The (11-20) surface plane of CaPtAl2 intermetallic (No. 160) (d_slab = 10.8 Å) was studied in PBEsol (remark: doubtful), where its density of states within about 0.2 eV of the Fermi level equals 0.447 states/eV per atom.
Within r2SCAN, chlorine at the sulfur position (next to 1 Sn and 2 Ti) in a sheet of Hf2Ti2SnS10 (hafnium titanium tin sulfide) (site fraction 1/30) is found to have a work function of 5.63 eV.
Within MS1, a sheet of CuAsO2 (P-1) (1 layer) is found to have a calculated smallest direct gap of 2.013 eV.
Within PBEsol, aluminum at the titanium position in anti-CdI2-type dititanium oxide (site fraction 1/18) is found to have a density of states within about 0.4 eV of the Fermi level of 0.421 states/eV per atom.
Within HSE06, the (110) surface of Ba2Rh (P42/mnm) (10.1 Å film) is found to have a calculated band gap of 0.00 eV.
Within r2SCAN, Cs1 Na2 Rb1 S4 Zn2 (No. 5) is found to have a calculated band gap of 2.99 eV.
Within r2SCAN, tin at the phosphorus position (site 2 of 2) in Cs1 F1 O7 P2 Si1 (No. 4) (site fraction 1/8) is found to have a net spin moment of the cell of 1 μB and a largest spin moment on one atom of 0.760 μB.
Within r2SCAN, the (1 0 0) surface plane of Sc5In2Al intermetallic (No. 139) (d_slab = 11.1 Å) is found to have a density of states within about 0.2 eV of the Fermi level of 1.271 states/eV per atom.
Br1 H1 I1 Y1 (No. 164) was studied in HSE06+D3, where its volume equals 24.8 Å³/atom.
Within N12, the (11-20) surface of LiBa2AgP2 (P-6m2) (6.7 Å film) (remark: doubtful: it includes the strain energy of another functional's geometry) is found to have a surface energy of 0.73 J/m2.
Silver at the aluminum position (site 3 of 4) in NbMoCoAl9 intermetallic (No. 149) (site fraction 1/27) was studied in mBEEF, where its density of states within about 0.4 eV of the Fermi level equals 0.612 states/eV per atom.
Within HSE06, Rb2InBiCl6 (R3) is found to have a calculated band gap of 2.98 eV.
Within HSE06, the (1 0 0) surface plane of Au3SnSb2 (gold tin antimonide) (No. 139) (d_slab = 6.0 Å) (remark: doubtful: it includes the strain energy of another functional's geometry) is found to have a surface energy of 0.56 J/m2.
Ga2 S2 Te1 (No. 109) was studied in SG4, where its energy of formation equals -0.53 eV/atom.
Within SevenNet-l3i5 (machine-learned potential), Ba4GeTeIBr (P2/m) is found to have a bulk modulus of 19 GPa.
Silicon at the gallium position (next to 4 Sb) in Ga2 In2 P1 Sb3 (No. 38) (site fraction 1/8) was studied in r2SCAN, where its lattice constant a equals 4.376 Å, its lattice constant b equals 8.757 Å, its lattice constant c equals 12.38 Å, its mean distance from the doped site to its 4 nearest neighbours equals 2.595 Å and its change in volume per atom equals 0.260 %.